Sn4NiSr in Cmcm, No. 63 by r2SCAN → heat of formation -0.30 eV atom⁻¹
PdCaIO6 in P-31c, No. 163 by r2SCAN → ΔE to next VB (same spin) 0.00 eV